Relaxed structures from a DFT study of the reaction O-H* + SiMeCl3 → O-SiMeCl2* + HCl (first ligand exchange) on hydroxylated α-Al2O3(0001), with 15.3 bridging OH per nm²

They can include metastable forms, forms that only their symmetry keeps from distorting, and reference structures, such as a clean host or a free molecule. Many lattices were held, and may come from another functional. Learned potentials proposed many of the starting structures, and made any amorphous part.

A slab (49 Al, 1 C, 3 Cl, 24 H, 84 O and 1 Si atoms), relaxed in r2SCAN+rVV10 with the first 35 atoms held:
162
Lattice="12.5758 0 0 -6.2879 10.891 0 0 0 25" pbc="T T F"
Al 0.001 0 6
Al 8.085 1.556 6
Al 3.594 3.112 6
Al -0.897 4.668 6
Al 7.187 6.224 6
Al 2.696 7.78 6
Al -1.796 9.335 6
O 11.002 0.59 6.137
O 1.299 1.069 6.137
O 3.871 1.453 6.137
O 6.511 2.146 6.137
O 9.383 2.625 6.137
O -0.621 3.009 6.137
O 2.019 3.702 6.137
O 4.892 4.181 6.137
O 7.464 4.565 6.137
O -2.472 5.258 6.137
O 0.401 5.737 6.137
O 2.972 6.121 6.137
O 5.612 6.814 6.137
O -4.091 7.293 6.137
O -1.519 7.677 6.137
O 1.121 8.369 6.137
O 3.994 8.848 6.137
O 6.565 9.233 6.137
O -3.37 9.925 6.137
O -0.498 10.404 6.137
O 2.074 10.788 6.137
Al 5.39 1.038 7.002
Al 0.899 2.594 7.002
Al 8.984 4.149 7.002
Al 4.492 5.705 7.002
Al 0.001 7.261 7.002
Al -4.49 8.817 7.002
Al 3.594 10.373 7.002
Al 2.696 0.519 7.279
Al 10.78 2.075 7.279
Al 6.289 3.631 7.278
Al 1.797 5.187 7.278
Al -2.694 6.743 7.278
Al 5.39 8.299 7.279
Al 0.899 9.854 7.278
O 4.276 0.067 8.278
O 6.788 0.56 8.276
O 9.599 0.932 8.277
O -0.215 1.623 8.279
O 2.296 2.116 8.277
O 5.107 2.488 8.276
O 7.869 3.179 8.279
O 10.381 3.671 8.277
O 0.616 4.043 8.278
O 3.377 4.733 8.279
O 5.888 5.226 8.276
O 8.7 5.599 8.277
O -1.114 6.29 8.278
O 1.397 6.783 8.275
O 4.208 7.155 8.276
O 6.971 7.846 8.278
O -3.094 8.338 8.276
O -0.284 8.711 8.276
O 2.48 9.402 8.277
O 4.991 9.895 8.275
O -4.774 10.267 8.277
Al 8.087 1.555 9.15
Al 3.595 3.111 9.146
Al -0.896 4.667 9.149
Al 7.186 6.222 9.149
Al 2.695 7.779 9.147
Al -1.795 9.334 9.148
Al -6.287 10.89 9.149
Al 5.39 1.038 9.605
Al 0.895 2.595 9.607
Al 8.981 4.151 9.607
Al 4.487 5.707 9.606
Al -0.002 7.262 9.606
Al -4.495 8.816 9.607
Al 3.591 10.374 9.607
O 8.359 0.123 10.459
O 11.187 0.479 10.464
O 1.111 0.964 10.461
O 3.87 1.678 10.456
O 6.696 2.035 10.463
O 9.196 2.52 10.463
O -0.621 3.234 10.463
O 2.202 3.589 10.47
O 4.704 4.075 10.461
O 7.461 4.789 10.459
O -2.288 5.146 10.464
O 0.212 5.63 10.46
O 2.967 6.344 10.455
O 5.798 6.702 10.461
O 8.297 7.186 10.462
O -1.522 7.901 10.459
O 1.305 8.261 10.457
O 3.806 8.743 10.459
O 6.562 9.457 10.458
O -3.186 9.813 10.462
O -0.686 10.299 10.461
Al 2.695 0.517 11.373
Al 10.781 2.074 11.386
Al 6.291 3.63 11.381
Al 1.795 5.188 11.387
Al -2.694 6.74 11.384
Al 5.389 8.297 11.384
Al 0.899 9.853 11.382
Al 12.554 0.019 11.718
Al 8.063 1.577 11.717
Al 3.574 3.131 11.709
Al -0.92 4.688 11.716
Al 7.163 6.244 11.716
Al 2.673 7.802 11.712
Al -1.82 9.354 11.716
O 4.213 7.322 12.547
O 6.936 0.445 12.604
H 4.831 0.595 12.633
O 9.604 1.1 12.562
O -0.423 1.54 12.626
O 2.459 1.995 12.611
O 5.115 2.655 12.558
O 7.658 3.097 12.625
O -2.043 3.555 12.606
H 8.41 3.716 12.649
O 0.619 4.22 12.578
O 3.175 4.655 12.622
O 6.035 5.111 12.599
H 3.924 5.279 12.632
O 8.704 5.766 12.563
O -1.321 6.21 12.624
O 1.539 6.673 12.582
H -0.568 6.828 12.636
O 6.76 7.763 12.626
O -2.944 8.221 12.603
H 7.513 8.379 12.649
O -0.278 8.88 12.56
O 2.269 9.321 12.62
O 5.139 9.778 12.6
H 3.025 9.935 12.646
O -4.766 10.435 12.557
O -2.219 10.878 12.621
H 0.329 2.158 12.654
H 7.328 0.159 13.434
H 2.891 1.656 13.401
H -1.644 3.275 13.435
H 6.414 4.84 13.44
H -2.55 7.937 13.433
H 5.514 9.487 13.436
H 9.774 1.351 13.47
H 5.311 2.898 13.463
H 0.751 4.538 13.474
H 8.87 6.021 13.471
H 1.864 6.436 13.454
H 4.379 7.52 13.469
H -0.105 9.132 13.468
H -4.601 10.687 13.466
H 3.173 3.5 14.58
C 3.285 3.362 15.661
Cl 4.681 6.228 15.78
H 4.254 2.908 15.887
Cl 1.38 5.895 15.872
H 2.491 2.71 16.032
Si 3.157 5.024 16.415
Cl 3.214 4.963 18.451

A slab (49 Al, 1 C, 3 Cl, 24 H, 84 O and 1 Si atoms), relaxed in r2SCAN+rVV10 with the first 35 atoms held:
162
Lattice="12.5758 0 0 -6.2879 10.891 0 0 0 25" pbc="T T F"
Al 0.001 0 6
Al 8.085 1.556 6
Al 3.594 3.112 6
Al -0.897 4.668 6
Al 7.187 6.224 6
Al 2.696 7.78 6
Al -1.796 9.335 6
O 11.002 0.59 6.137
O 1.299 1.069 6.137
O 3.871 1.453 6.137
O 6.511 2.146 6.137
O 9.383 2.625 6.137
O -0.621 3.009 6.137
O 2.019 3.702 6.137
O 4.892 4.181 6.137
O 7.464 4.565 6.137
O -2.472 5.258 6.137
O 0.401 5.737 6.137
O 2.972 6.121 6.137
O 5.612 6.814 6.137
O -4.091 7.293 6.137
O -1.519 7.677 6.137
O 1.121 8.369 6.137
O 3.994 8.848 6.137
O 6.565 9.233 6.137
O -3.37 9.925 6.137
O -0.498 10.404 6.137
O 2.074 10.788 6.137
Al 5.39 1.038 7.002
Al 0.899 2.594 7.002
Al 8.984 4.149 7.002
Al 4.492 5.705 7.002
Al 0.001 7.261 7.002
Al -4.49 8.817 7.002
Al 3.594 10.373 7.002
Al 2.695 0.52 7.283
Al 10.78 2.072 7.278
Al 6.29 3.63 7.28
Al 1.799 5.187 7.278
Al -2.696 6.744 7.273
Al 5.391 8.298 7.28
Al 0.9 9.856 7.276
O 4.276 0.074 8.282
O 6.788 0.556 8.272
O 9.601 0.927 8.274
O -0.212 1.623 8.276
O 2.297 2.127 8.298
O 5.11 2.495 8.292
O 7.873 3.173 8.274
O 10.379 3.668 8.268
O 0.623 4.046 8.288
O 3.381 4.727 8.291
O 5.886 5.218 8.283
O 8.699 5.598 8.27
O -1.123 6.294 8.263
O 1.397 6.783 8.272
O 4.207 7.15 8.277
O 6.973 7.845 8.273
O -3.094 8.341 8.273
O -0.287 8.715 8.276
O 2.479 9.399 8.276
O 4.992 9.891 8.276
O -4.773 10.269 8.275
Al 8.091 1.546 9.147
Al -0.914 4.668 9.132
Al 7.191 6.221 9.145
Al 2.695 7.78 9.147
Al 3.605 3.112 9.181
Al -1.804 9.342 9.15
Al -6.285 10.889 9.152
Al 5.394 1.037 9.613
Al 0.9 2.592 9.615
Al 8.978 4.139 9.603
Al 4.498 5.705 9.614
Al -0.02 7.289 9.584
Al -4.493 8.816 9.607
Al 3.598 10.362 9.61
O 6.716 2.026 10.447
O -0.627 3.233 10.445
O 7.466 4.782 10.445
O 0.159 5.648 10.404
O 5.812 6.702 10.445
O 8.367 0.106 10.457
O 11.193 0.47 10.459
O 1.116 0.963 10.46
O 3.871 1.688 10.472
O 9.206 2.508 10.456
O 2.236 3.626 10.528
O 4.683 4.098 10.539
O -2.299 5.137 10.456
O 2.963 6.311 10.452
O 8.304 7.183 10.454
O -1.527 7.904 10.453
O 1.311 8.239 10.458
O 3.81 8.722 10.455
O 6.567 9.455 10.456
O -3.182 9.815 10.457
O -0.678 10.294 10.464
Al 1.684 5.227 11.245
Al 2.7 0.514 11.383
Al 10.786 2.061 11.383
Al 6.323 3.618 11.378
Al -2.695 6.738 11.382
Al 5.405 8.291 11.389
Al 0.913 9.832 11.386
Al 12.559 0.011 11.725
Al 8.077 1.556 11.716
Al -0.942 4.672 11.707
Al 7.173 6.237 11.707
Al 2.706 7.774 11.727
Al -1.812 9.35 11.717
Al 3.61 3.12 11.806
O 5.193 2.584 12.514
O 0.65 4.222 12.47
O 1.619 6.577 12.532
O 4.249 7.308 12.519
O 6.958 0.419 12.605
H 4.828 0.594 12.629
O 9.618 1.086 12.559
O -0.415 1.542 12.612
O 2.419 2 12.576
H 0.339 2.157 12.617
O 7.682 3.079 12.614
O -2.037 3.543 12.608
O 6.056 5.089 12.564
O 8.713 5.761 12.552
O -1.316 6.201 12.602
H -0.58 6.837 12.624
O 6.775 7.754 12.613
O -2.941 8.219 12.598
H 7.533 8.363 12.643
O -0.27 8.854 12.56
O 2.273 9.285 12.621
O 5.14 9.773 12.59
O -4.757 10.431 12.551
O -2.217 10.872 12.615
H 8.435 3.694 12.657
H 3.036 9.889 12.664
H 4.125 5.105 13.041
O 3.43 4.446 13.263
H 7.353 0.138 13.436
H 5.475 2.748 13.414
H -1.652 3.271 13.446
H 0.801 4.46 13.394
H -2.572 7.942 13.442
H 5.456 9.48 13.449
H 9.784 1.332 13.47
H 2.625 1.729 13.472
H 6.362 4.888 13.453
H 8.866 5.992 13.469
H 1.737 6.337 13.457
H 4.458 7.319 13.455
H -0.106 9.114 13.468
H -4.563 10.582 13.476
H 4.065 1.972 14.427
C 3.812 2.508 15.336
Si 3.425 4.336 15.258
Cl 1.433 5.057 15.267
Cl 4.916 5.817 15.278
H 2.957 2.03 15.827
H 4.638 2.403 16.045
Cl 3.369 4.386 17.466

A slab (49 Al, 1 C, 3 Cl, 24 H, 84 O and 1 Si atoms), relaxed in r2SCAN+rVV10 with the first 35 atoms held:
162
Lattice="12.5758 0 0 -6.2879 10.891 0 0 0 25" pbc="T T F"
Al 0.001 0 6
Al 8.085 1.556 6
Al 3.594 3.112 6
Al -0.897 4.668 6
Al 7.187 6.224 6
Al 2.696 7.78 6
Al -1.796 9.335 6
O 11.002 0.59 6.137
O 1.299 1.069 6.137
O 3.871 1.453 6.137
O 6.511 2.146 6.137
O 9.383 2.625 6.137
O -0.621 3.009 6.137
O 2.019 3.702 6.137
O 4.892 4.181 6.137
O 7.464 4.565 6.137
O -2.472 5.258 6.137
O 0.401 5.737 6.137
O 2.972 6.121 6.137
O 5.612 6.814 6.137
O -4.091 7.293 6.137
O -1.519 7.677 6.137
O 1.121 8.369 6.137
O 3.994 8.848 6.137
O 6.565 9.233 6.137
O -3.37 9.925 6.137
O -0.498 10.404 6.137
O 2.074 10.788 6.137
Al 5.39 1.038 7.002
Al 0.899 2.594 7.002
Al 8.984 4.149 7.002
Al 4.492 5.705 7.002
Al 0.001 7.261 7.002
Al -4.49 8.817 7.002
Al 3.594 10.373 7.002
Al 2.694 0.518 7.282
Al 10.78 2.072 7.279
Al 6.292 3.63 7.279
Al 1.798 5.188 7.277
Al -2.696 6.743 7.275
Al 5.391 8.299 7.281
Al 0.9 9.856 7.276
O 4.277 0.072 8.28
O 6.788 0.558 8.274
O 9.601 0.929 8.274
O -0.212 1.624 8.276
O 2.297 2.126 8.292
O 5.111 2.495 8.288
O 7.871 3.174 8.277
O 10.378 3.668 8.27
O 0.623 4.046 8.288
O 3.384 4.729 8.287
O 5.885 5.217 8.284
O 8.698 5.596 8.272
O -1.122 6.292 8.265
O 1.397 6.782 8.274
O 4.206 7.15 8.277
O 6.972 7.846 8.273
O -3.094 8.341 8.272
O -0.287 8.714 8.275
O 2.48 9.4 8.275
O 4.993 9.892 8.276
O -4.772 10.269 8.274
Al -0.915 4.666 9.138
Al 7.19 6.223 9.145
Al 2.695 7.782 9.15
Al 0.005 0 9.153
Al 8.092 1.547 9.151
Al 3.603 3.111 9.156
Al -1.804 9.34 9.151
Al 5.398 1.031 9.611
Al 0.9 2.592 9.618
Al 8.975 4.141 9.607
Al 4.5 5.707 9.613
Al -0.019 7.288 9.586
Al -4.493 8.816 9.608
Al 3.599 10.364 9.61
O -0.625 3.235 10.449
O 0.159 5.646 10.412
O 5.81 6.705 10.442
O 8.367 0.11 10.457
O 11.193 0.473 10.458
O 1.119 0.961 10.458
O 3.868 1.678 10.456
O 6.71 2.026 10.457
O 9.204 2.51 10.46
O 2.244 3.639 10.511
O 4.69 4.091 10.539
O 7.461 4.781 10.455
O -2.299 5.135 10.461
O 2.968 6.312 10.457
O 8.304 7.18 10.45
O -1.528 7.901 10.453
O 1.314 8.241 10.455
O 3.811 8.724 10.455
O 6.569 9.458 10.457
O -3.183 9.811 10.459
O -0.677 10.291 10.461
Al 1.687 5.239 11.247
Al 2.699 0.499 11.406
Al 10.786 2.064 11.384
Al 6.329 3.614 11.399
Al -2.699 6.734 11.385
Al 5.406 8.297 11.394
Al 0.913 9.833 11.385
Al 12.559 0.013 11.725
Al 8.078 1.557 11.721
Al 3.625 3.072 11.734
Al -0.937 4.676 11.719
Al 7.169 6.244 11.704
Al 2.713 7.781 11.734
Al -1.809 9.343 11.717
O 2.452 2.007 12.534
O 5.172 2.601 12.533
O 0.666 4.247 12.479
O 1.621 6.587 12.528
O 4.253 7.322 12.526
O 6.954 0.421 12.606
O 9.619 1.091 12.56
O -0.416 1.545 12.606
H 0.334 2.163 12.603
O 7.679 3.08 12.622
O -2.028 3.544 12.615
O 6.027 5.102 12.564
O 8.7 5.757 12.555
O -1.323 6.204 12.605
H -0.59 6.844 12.627
O 6.778 7.761 12.604
O -2.946 8.216 12.592
H 7.536 8.369 12.645
O -0.265 8.849 12.558
O 2.273 9.294 12.62
O 5.137 9.78 12.59
O -4.763 10.442 12.568
O -2.216 10.854 12.616
H 4.815 0.588 12.657
H 8.429 3.699 12.67
H 3.039 9.895 12.667
H 4.306 5.095 12.943
O 3.508 4.549 13.23
H 7.347 0.136 13.436
H 0.832 4.244 13.431
H -2.597 7.949 13.447
H 9.792 1.324 13.473
H 2.379 1.957 13.495
H 5.403 2.682 13.459
H -1.648 3.269 13.455
H 6.3 4.973 13.482
H 8.847 5.991 13.473
H 1.679 6.418 13.475
H 4.468 7.312 13.466
H -0.103 9.107 13.467
H 5.443 9.484 13.452
H -4.577 10.648 13.486
Si 3.457 4.535 14.946
Cl 1.646 3.12 15.155
Cl 5.137 6.018 15.269
H 4.181 2.209 15.459
H 5.557 3.367 15.619
Cl 2.144 6.042 15.642
C 4.487 3.208 15.776
H 4.307 3.273 16.854

A slab (49 Al, 1 C, 3 Cl, 24 H, 84 O and 1 Si atoms), relaxed in r2SCAN+rVV10 with the first 35 atoms held:
162
Lattice="12.5758 0 0 -6.2879 10.891 0 0 0 25" pbc="T T F"
Al 0.001 0 6
Al 8.085 1.556 6
Al 3.594 3.112 6
Al -0.897 4.668 6
Al 7.187 6.224 6
Al 2.696 7.78 6
Al -1.796 9.335 6
O 11.002 0.59 6.137
O 1.299 1.069 6.137
O 3.871 1.453 6.137
O 6.511 2.146 6.137
O 9.383 2.625 6.137
O -0.621 3.009 6.137
O 2.019 3.702 6.137
O 4.892 4.181 6.137
O 7.464 4.565 6.137
O -2.472 5.258 6.137
O 0.401 5.737 6.137
O 2.972 6.121 6.137
O 5.612 6.814 6.137
O -4.091 7.293 6.137
O -1.519 7.677 6.137
O 1.121 8.369 6.137
O 3.994 8.848 6.137
O 6.565 9.233 6.137
O -3.37 9.925 6.137
O -0.498 10.404 6.137
O 2.074 10.788 6.137
Al 5.39 1.038 7.002
Al 0.899 2.594 7.002
Al 8.984 4.149 7.002
Al 4.492 5.705 7.002
Al 0.001 7.261 7.002
Al -4.49 8.817 7.002
Al 3.594 10.373 7.002
Al 2.696 0.519 7.281
Al 10.78 2.073 7.28
Al 6.29 3.629 7.279
Al 1.797 5.185 7.28
Al -2.694 6.742 7.275
Al 5.39 8.301 7.278
Al 0.899 9.857 7.277
O 4.278 0.069 8.277
O 6.787 0.56 8.275
O 9.597 0.931 8.274
O -0.214 1.627 8.273
O 2.296 2.126 8.289
O 5.109 2.494 8.283
O 7.869 3.178 8.279
O 10.379 3.669 8.274
O 0.621 4.045 8.286
O 3.377 4.73 8.293
O 5.882 5.221 8.283
O 8.697 5.597 8.27
O -1.115 6.289 8.273
O 1.402 6.776 8.278
O 4.201 7.147 8.28
O 6.969 7.844 8.272
O -3.091 8.339 8.27
O -0.282 8.71 8.273
O 2.482 9.402 8.276
O 4.99 9.891 8.275
O -4.771 10.269 8.268
Al 0.005 0.008 9.147
Al -0.903 4.664 9.146
Al 7.187 6.222 9.138
Al 2.692 7.782 9.136
Al -1.793 9.337 9.148
Al 8.087 1.551 9.154
Al 3.6 3.105 9.166
Al 5.391 1.038 9.613
Al 0.897 2.596 9.62
Al 8.974 4.145 9.606
Al 4.485 5.696 9.611
Al -0.009 7.265 9.597
Al -4.483 8.821 9.596
Al 3.595 10.372 9.611
O 11.19 0.484 10.444
O 0.192 5.632 10.446
O 8.305 7.183 10.438
O 1.315 8.249 10.439
O 6.575 9.468 10.427
O 8.361 0.117 10.456
O 1.109 0.96 10.451
O 3.864 1.679 10.453
O 6.7 2.035 10.462
O 9.193 2.517 10.463
O -0.627 3.235 10.46
O 2.209 3.618 10.522
O 4.681 4.08 10.511
O 7.453 4.793 10.452
O -2.298 5.144 10.456
O 2.979 6.305 10.512
O 5.784 6.711 10.459
O -1.519 7.9 10.452
O 3.812 8.709 10.457
O -3.177 9.809 10.45
O -0.676 10.295 10.461
Al 5.439 8.339 11.344
Al 2.691 0.498 11.383
Al 10.777 2.065 11.389
Al 6.29 3.638 11.39
Al 1.725 5.19 11.378
Al -2.693 6.744 11.381
Al 0.913 9.846 11.382
Al 12.549 0.02 11.727
Al 8.063 1.58 11.728
Al -0.952 4.679 11.714
Al 7.193 6.258 11.691
Al 2.675 7.781 11.69
Al -1.808 9.348 11.716
Al 3.575 3.104 11.757
O 2.41 1.959 12.536
O 5.141 2.647 12.544
O 1.571 6.643 12.545
O 5.111 9.765 12.515
O -4.775 10.411 12.544
O 6.951 0.432 12.614
H 4.817 0.583 12.639
O 9.603 1.1 12.555
O -0.433 1.54 12.617
O 7.645 3.113 12.62
O 10.51 3.552 12.597
O 0.592 4.238 12.577
O 6.002 5.173 12.555
O 8.706 5.767 12.556
O -1.328 6.21 12.609
H -0.59 6.843 12.616
O 6.764 7.766 12.565
O -2.943 8.221 12.587
O -0.262 8.862 12.553
O 2.287 9.285 12.595
O -2.222 10.86 12.612
H 0.326 2.148 12.653
H 8.406 3.719 12.665
H 4.589 6.38 12.666
O 4.239 7.306 12.662
H 7.479 8.417 12.664
H 3.044 9.895 12.656
O 3.202 4.495 12.955
H 7.342 0.148 13.446
H 2.633 1.727 13.443
H -1.707 3.273 13.444
H 6.297 4.929 13.436
H -2.596 7.958 13.443
H 9.813 1.232 13.48
H 5.432 2.561 13.451
H 0.665 4.557 13.482
H 8.854 6.026 13.466
H 1.65 6.545 13.5
H -0.084 9.084 13.469
H 5.182 9.54 13.464
H -4.624 10.574 13.477
H 4.345 7.737 13.689
Si 3.364 4.462 14.551
H 5.237 6.041 15.055
H 5.722 4.307 15.209
Cl 4.488 8.495 15.184
Cl 3.126 2.567 15.407
C 4.919 5.039 15.355
Cl 1.789 5.52 15.422
H 4.723 5.079 16.431

A slab (49 Al, 1 C, 3 Cl, 24 H, 84 O and 1 Si atoms), relaxed in r2SCAN+rVV10 with the first 35 atoms held:
162
Lattice="12.5758 0 0 -6.2879 10.891 0 0 0 25" pbc="T T F"
Al 0.001 0 6
Al 8.085 1.556 6
Al 3.594 3.112 6
Al -0.897 4.668 6
Al 7.187 6.224 6
Al 2.696 7.78 6
Al -1.796 9.335 6
O 11.002 0.59 6.137
O 1.299 1.069 6.137
O 3.871 1.453 6.137
O 6.511 2.146 6.137
O 9.383 2.625 6.137
O -0.621 3.009 6.137
O 2.019 3.702 6.137
O 4.892 4.181 6.137
O 7.464 4.565 6.137
O -2.472 5.258 6.137
O 0.401 5.737 6.137
O 2.972 6.121 6.137
O 5.612 6.814 6.137
O -4.091 7.293 6.137
O -1.519 7.677 6.137
O 1.121 8.369 6.137
O 3.994 8.848 6.137
O 6.565 9.233 6.137
O -3.37 9.925 6.137
O -0.498 10.404 6.137
O 2.074 10.789 6.137
Al 5.391 1.038 7.002
Al 0.899 2.594 7.002
Al 8.984 4.149 7.002
Al 4.492 5.705 7.002
Al 0.001 7.261 7.002
Al -4.491 8.817 7.002
Al 3.594 10.373 7.002
Al 2.695 0.519 7.278
Al 10.78 2.075 7.278
Al 6.289 3.631 7.278
Al 1.798 5.187 7.278
Al -2.694 6.742 7.279
Al 5.39 8.298 7.278
Al 0.899 9.855 7.278
O 4.276 0.067 8.278
O 6.787 0.559 8.276
O 9.598 0.931 8.276
O -0.215 1.623 8.277
O 2.297 2.115 8.276
O 5.107 2.488 8.277
O 7.869 3.179 8.278
O 10.381 3.671 8.276
O 0.616 4.044 8.277
O 3.378 4.734 8.279
O 5.889 5.226 8.276
O 8.7 5.6 8.277
O -1.114 6.29 8.28
O 1.398 6.783 8.278
O 4.209 7.155 8.276
O 6.971 7.845 8.278
O -3.093 8.338 8.276
O -0.282 8.711 8.278
O 2.478 9.401 8.279
O 4.99 9.893 8.274
O -4.774 10.267 8.276
Al 8.086 1.555 9.149
Al 3.595 3.11 9.149
Al -0.897 4.666 9.15
Al 2.698 7.778 9.148
Al -1.795 9.335 9.147
Al -6.288 10.89 9.147
Al 7.187 6.222 9.151
Al 5.389 1.039 9.606
Al 0.896 2.593 9.606
Al 8.98 4.151 9.607
Al 4.491 5.705 9.606
Al -0.002 7.262 9.607
Al -4.495 8.817 9.606
Al 3.591 10.374 9.607
O 8.358 0.12 10.457
O 11.19 0.48 10.455
O 1.113 0.964 10.46
O 3.869 1.677 10.459
O 6.696 2.034 10.463
O 9.196 2.519 10.459
O -0.622 3.235 10.458
O 2.205 3.589 10.463
O 4.705 4.075 10.463
O 7.462 4.79 10.46
O -2.287 5.146 10.464
O 0.213 5.633 10.463
O 2.969 6.344 10.456
O 5.797 6.701 10.463
O 8.298 7.187 10.462
O -1.519 7.901 10.463
O 1.3 8.255 10.476
O 3.804 8.741 10.458
O 6.563 9.457 10.457
O -3.185 9.813 10.461
O -0.684 10.3 10.462
Al 2.695 0.517 11.381
Al 10.782 2.073 11.38
Al 6.291 3.629 11.384
Al 1.797 5.183 11.374
Al -2.695 6.74 11.384
Al 5.391 8.297 11.385
Al 0.9 9.855 11.387
Al 12.554 0.02 11.713
Al 8.065 1.577 11.716
Al 3.573 3.13 11.717
Al -0.92 4.687 11.719
Al 7.163 6.245 11.719
Al 2.678 7.796 11.713
Al -1.821 9.354 11.709
O 9.611 1.098 12.544
O 6.946 0.441 12.608
H 4.818 0.608 12.636
O -0.424 1.54 12.62
O 2.448 1.998 12.604
H 0.33 2.156 12.645
O 5.114 2.653 12.562
O 7.661 3.096 12.624
O -2.046 3.554 12.6
H 8.418 3.709 12.647
O 0.624 4.213 12.56
O 3.173 4.655 12.622
O 6.039 5.109 12.603
H 3.934 5.263 12.636
O 8.705 5.769 12.563
O -1.323 6.208 12.626
O 1.566 6.659 12.62
O 4.216 7.323 12.56
O 6.758 7.766 12.624
O -2.943 8.222 12.602
O -0.285 8.896 12.589
O 2.279 9.318 12.626
O 5.13 9.784 12.584
H 3.036 9.933 12.631
O -4.768 10.434 12.559
O -2.218 10.876 12.621
H -0.571 6.825 12.662
H 7.508 8.386 12.65
H 7.356 0.186 13.44
H 2.846 1.71 13.431
H -1.668 3.259 13.433
H 6.433 4.826 13.433
H 2.026 6.311 13.391
H -2.542 7.934 13.426
H 5.463 9.524 13.447
H 9.796 1.283 13.465
H 5.287 2.905 13.469
H 0.786 4.476 13.467
H 8.872 6.027 13.47
H 4.385 7.584 13.467
H -0.203 9.297 13.457
H -4.604 10.694 13.466
H 1.376 8.171 14.565
Cl 8.605 0.326 15.716
C 1.322 8.172 15.658
Cl 4.483 8.687 15.792
H 1.476 7.156 16.033
H 0.329 8.505 15.975
Si 2.601 9.288 16.34
Cl 2.56 9.31 18.379

A slab (49 Al, 1 C, 3 Cl, 24 H, 84 O and 1 Si atoms), relaxed in r2SCAN+rVV10 with the first 35 atoms held:
162
Lattice="12.5758 0 0 -6.2879 10.891 0 0 0 25" pbc="T T F"
Al 0.001 0 6
Al 8.085 1.556 6
Al 3.594 3.112 6
Al -0.897 4.668 6
Al 7.187 6.224 6
Al 2.696 7.78 6
Al -1.796 9.335 6
O 11.002 0.59 6.137
O 1.299 1.069 6.137
O 3.871 1.453 6.137
O 6.511 2.146 6.137
O 9.383 2.625 6.137
O -0.621 3.009 6.137
O 2.019 3.702 6.137
O 4.892 4.181 6.137
O 7.464 4.565 6.137
O -2.472 5.258 6.137
O 0.401 5.737 6.137
O 2.972 6.121 6.137
O 5.612 6.814 6.137
O -4.091 7.293 6.137
O -1.519 7.677 6.137
O 1.121 8.369 6.137
O 3.994 8.848 6.137
O 6.565 9.233 6.137
O -3.37 9.925 6.137
O -0.498 10.404 6.137
O 2.074 10.789 6.137
Al 5.391 1.038 7.002
Al 0.899 2.594 7.002
Al 8.984 4.149 7.002
Al 4.492 5.705 7.002
Al 0.001 7.261 7.002
Al -4.491 8.817 7.002
Al 3.594 10.373 7.002
Al 2.696 0.519 7.279
Al 10.78 2.075 7.279
Al 6.288 3.631 7.279
Al 1.797 5.187 7.278
Al -2.694 6.742 7.278
Al 5.391 8.298 7.279
Al 0.899 9.855 7.278
O 4.276 0.067 8.279
O 6.788 0.559 8.277
O 9.598 0.932 8.278
O -0.216 1.622 8.279
O 2.296 2.114 8.276
O 5.107 2.487 8.277
O 7.869 3.178 8.279
O 10.381 3.671 8.276
O 0.616 4.043 8.277
O 3.378 4.733 8.279
O 5.889 5.226 8.276
O 8.7 5.599 8.277
O -1.114 6.29 8.278
O 1.397 6.783 8.275
O 4.209 7.155 8.275
O 6.971 7.846 8.279
O -3.093 8.338 8.276
O -0.282 8.712 8.277
O 2.479 9.402 8.279
O 4.991 9.894 8.276
O -4.774 10.267 8.277
Al 8.086 1.555 9.149
Al 3.594 3.11 9.149
Al -0.897 4.666 9.149
Al 7.187 6.222 9.15
Al 2.697 7.778 9.146
Al -1.795 9.334 9.148
Al -6.286 10.89 9.15
Al 5.388 1.039 9.606
Al 0.896 2.594 9.607
Al 8.98 4.151 9.607
Al 4.49 5.705 9.606
Al -0.002 7.261 9.606
Al -4.494 8.817 9.607
Al 3.592 10.373 9.606
O 8.36 0.123 10.46
O 11.186 0.477 10.465
O 1.111 0.963 10.462
O 3.868 1.677 10.459
O 6.695 2.034 10.464
O 9.196 2.52 10.463
O -0.622 3.233 10.46
O 2.202 3.589 10.463
O 4.705 4.074 10.461
O 7.461 4.789 10.461
O -2.288 5.145 10.462
O 0.213 5.631 10.461
O 2.969 6.344 10.454
O 5.798 6.701 10.462
O 8.298 7.188 10.462
O -1.52 7.902 10.459
O 1.304 8.257 10.465
O 3.807 8.741 10.459
O 6.563 9.457 10.46
O -3.185 9.812 10.463
O -0.684 10.299 10.462
Al 2.696 0.517 11.383
Al 10.782 2.074 11.384
Al 6.288 3.629 11.385
Al 1.796 5.185 11.383
Al -2.694 6.74 11.383
Al 5.393 8.297 11.382
Al 0.899 9.854 11.38
Al 12.554 0.02 11.718
Al 8.064 1.579 11.715
Al 3.57 3.131 11.715
Al -0.92 4.687 11.716
Al 7.164 6.243 11.717
Al 2.677 7.792 11.709
Al -1.819 9.354 11.714
O 6.938 0.445 12.602
H 4.819 0.605 12.641
O 9.603 1.1 12.566
O -0.424 1.541 12.624
O 2.445 1.997 12.601
H 0.33 2.157 12.647
O 5.111 2.656 12.564
O 7.66 3.098 12.625
O -2.043 3.554 12.606
H 8.413 3.716 12.646
O 0.62 4.219 12.569
O 3.171 4.652 12.617
O 6.037 5.111 12.605
H 3.925 5.267 12.638
O 8.705 5.767 12.563
O -1.325 6.208 12.616
O 1.558 6.667 12.606
O 4.219 7.322 12.551
O 6.763 7.765 12.622
O -2.938 8.221 12.608
H 7.518 8.38 12.644
O -0.275 8.884 12.567
O 2.286 9.326 12.607
O 5.141 9.778 12.605
H 3.043 9.941 12.613
O -4.768 10.433 12.562
O -2.219 10.875 12.623
H -0.57 6.822 12.65
H 7.325 0.181 13.441
H 2.837 1.718 13.433
H -1.638 3.274 13.432
H 6.429 4.831 13.437
H 1.969 6.36 13.421
H -2.537 7.935 13.434
H 5.536 9.482 13.429
H 9.77 1.379 13.467
H 5.271 2.927 13.469
H 0.777 4.502 13.472
H 8.873 6.03 13.468
H 4.389 7.526 13.471
H -0.157 9.166 13.475
H -4.598 10.69 13.468
H 1.919 9.268 14.684
Cl -0.246 6.838 15.634
Cl 3.01 6.365 15.792
C 1.771 9.304 15.774
H 0.915 9.939 16.018
H 2.666 9.731 16.236
Si 1.487 7.603 16.39
Cl 1.392 7.533 18.425
